First-principles data

MoMnAs (space group P4/nmm) was studied in optB86b-vdW, where its net spin moment equals 0.00 Bohr magnetons per atom.